First-principles data

r2SCAN+rVV10 run on NaUCl6 (sodium uranium chloride) (space group P-31c) (remark: the magnetic order is undecided) finished: largest atomic magnetic moment = 1.09 μ_B, net magnetization = 0.05 T, energy of the lowest non-ferromagnetic order relative to the ferromagnetic state = 0.0 meV per magnetic atom
r²SCAN run on Mn7ZnN2 (manganese zinc nitride) (space group P4/mmm) finished: largest atomic magnetic moment = 3.88 μ_B, net magnetization = 1.11 T, modulus of the electron spin polarization P(E_F) = 37 %, energy of the lowest non-ferromagnetic order relative to the ferromagnetic state = -118 meV per magnetic atom
r²SCAN run on copper manganite (space group Imma) finished: largest atomic magnetic moment = 3.32 μ_B, net magnetization = 0.49 T, energy of the lowest non-ferromagnetic order relative to the ferromagnetic state = -13 meV per magnetic atom
r²SCAN run on FeSi35C36 (space group P3m1) (remark: the magnetic order is undecided) finished: largest atomic magnetic moment = 3.06 μ_B, net magnetization = 0.06 T, modulus of the electron spin polarization P(E_F) = 100 %, energy of the lowest non-ferromagnetic order relative to the ferromagnetic state = 0.0 meV per magnetic atom
HSE06+D3 run on Pb18MnTiO22 (space group I4) (remark: the magnetic order is undecided) finished: largest atomic magnetic moment = 2.57 μ_B, net magnetization = 0.05 T
r2SCAN+U run on LiNiNbO4 (lithium nickel niobium oxide) (space group P4122) finished: largest atomic magnetic moment = 1.68 μ_B, net magnetization = 0.00 T, energy of the lowest non-ferromagnetic order relative to the ferromagnetic state = -2 meV per magnetic atom
r²SCAN run on GdRhIn5 intermetallic (space group P4/mmm) finished: largest atomic magnetic moment = 7.19 μ_B, net magnetization = 0.00 T, modulus of the electron spin polarization P(E_F) = 0.00 %, energy of the lowest non-ferromagnetic order relative to the ferromagnetic state = -26 meV per magnetic atom
r²SCAN run on DyTcFe intermetallic (space group Imma) (remark: 4f moments left out) finished: largest atomic magnetic moment = 2.80 μ_B, net magnetization = 0.00 T, modulus of the electron spin polarization P(E_F) = 0.00 %, energy of the lowest non-ferromagnetic order relative to the ferromagnetic state = -4 meV per magnetic atom
r²SCAN run on CeCu2Si (cerium copper silicide) (space group Cmcm) finished: largest atomic magnetic moment = 0.85 μ_B, net magnetization = 0.00 T, modulus of the electron spin polarization P(E_F) = 0.00 %, energy of the lowest non-ferromagnetic order relative to the ferromagnetic state = -6 meV per magnetic atom
r2SCAN+rVV10 run on ReIn36Te17Se18 (space group P3m1) finished: largest atomic magnetic moment = 2.31 μ_B, net magnetization = 0.00 T, energy of the lowest non-ferromagnetic order relative to the ferromagnetic state = -1 meV per magnetic atom
r²SCAN run on GdIr2B2 (space group Fddd) finished: largest atomic magnetic moment = 7.10 μ_B, net magnetization = 1.16 T, modulus of the electron spin polarization P(E_F) = 23 %, energy of the lowest non-ferromagnetic order relative to the ferromagnetic state = 6 meV per magnetic atom
r2SCAN+rVV10 run on Th3P4-type U3As4 (space group I-43d) finished: largest atomic magnetic moment = 2.00 μ_B, net magnetization = 0.45 T, modulus of the electron spin polarization P(E_F) = 100 %, energy of the lowest non-ferromagnetic order relative to the ferromagnetic state = 30 meV per magnetic atom; vs experiment: ordered moment 1.82 μB (Th3P4 type, for U, net moment along [111]), saturation moment per atom 0.733 μB (Th3P4 type)
r²SCAN run on Sm2Mn2Fe15 intermetallic (space group R-3m) (remark: 4f moments left out) finished: largest atomic magnetic moment = 3.55 μ_B, net magnetization = 1.94 T, modulus of the electron spin polarization P(E_F) = 66 %, energy of the lowest non-ferromagnetic order relative to the ferromagnetic state = 46 meV per magnetic atom
r²SCAN run on PrCuGe (praseodymium copper germanide) (space group P-6m2) (remark: 4f moments left out) finished: largest atomic magnetic moment = 0.06 μ_B, net magnetization = 0.04 T, modulus of the electron spin polarization P(E_F) = 40 %
r2SCANh run on Sn15TaTe16 (space group R3m) finished: largest atomic magnetic moment = 1.66 μ_B, net magnetization = 0.03 T
r²SCAN run on CuPdF4 (copper palladium fluoride) (space group P21/c) (remark: the magnetic order is undecided) finished: largest atomic magnetic moment = 0.71 μ_B, net magnetization = 0.15 T, energy of the lowest non-ferromagnetic order relative to the ferromagnetic state = 1 meV per magnetic atom
r²SCAN run on Sc10In3Sb3 (space group P-62m) (remark: the magnetic order is undecided) finished: largest atomic magnetic moment = 0.15 μ_B, net magnetization = 0.04 T, modulus of the electron spin polarization P(E_F) = 12 %
r2SCAN+rVV10 run on WIn31Te16S32 (space group Cm) (remark: the magnetic order is undecided) finished: largest atomic magnetic moment = 1.44 μ_B, net magnetization = 0.01 T, energy of the lowest non-ferromagnetic order relative to the ferromagnetic state = 0.0 meV per magnetic atom
r²SCAN run on MnRe8Ce8Ca7H48 (space group F-43m) finished: largest atomic magnetic moment = 4.45 μ_B, net magnetization = 0.01 T, energy of the lowest non-ferromagnetic order relative to the ferromagnetic state = -1 meV per magnetic atom
r2SCAN+U run on PbV4O9 (lead vanadium oxide) (space group P4/n) finished: largest atomic magnetic moment = 0.70 μ_B, net magnetization = 0.00 T, energy of the lowest non-ferromagnetic order relative to the ferromagnetic state = -2 meV per magnetic atom
r²SCAN run on WLa3Si6O18 (space group P3) (remark: the magnetic order is undecided) finished: largest atomic magnetic moment = 1.44 μ_B, net magnetization = 0.09 T, energy of the lowest non-ferromagnetic order relative to the ferromagnetic state = 0.0 meV per magnetic atom
r²SCAN run on Gd8GaAl7O24 (gadolinium gallium aluminum oxide) (space group P-1) finished: largest atomic magnetic moment = 6.86 μ_B, net magnetization = 0.00 T, energy of the lowest non-ferromagnetic order relative to the ferromagnetic state = -2 meV per magnetic atom
r2SCAN+U run on CrSmGeO5 (space group Pbam) (remark: 4f moments left out) finished: largest atomic magnetic moment = 2.38 μ_B, net magnetization = 0.00 T, energy of the lowest non-ferromagnetic order relative to the ferromagnetic state = -39 meV per magnetic atom
r2SCAN+U run on RuSn7Fe8La8Ca8O48 (space group P1) (remark: the magnetic order is undecided) finished: largest atomic magnetic moment = 4.02 μ_B, net magnetization = 0.02 T, energy of the lowest non-ferromagnetic order relative to the ferromagnetic state = -20 meV per magnetic atom